Within HSE06, interstitial Tc in diamond cubic Si (space group Fd-3m) (charge 0, spin 1/2, about D2d symmetry) (remark: sensitive to the k-mesh) is found to have a net spin on all the Si atoms of 0.48 electrons and a net spin on all the Tc atoms of 0.52 electrons.